Pb<sub>2</sub>BiO<sub>2</sub>I<sub>3</sub> [P4mm] was studied in HSE06 hybrid DFT, where its theoretical E<sub>g</sub> (direct) equals 2.00 eV.